monoclinic TaBiBa2O6 by DFT (LDA) (remark: doubtful: it includes the strain energy of another functional's geometry) -> energy relative to the R-3 structure -0.75 meV/atom
VOF [R-3m] by MACE-MPA-0 (machine-learned potential) -> energy relative to the R-3 structure -11.17 meV/atom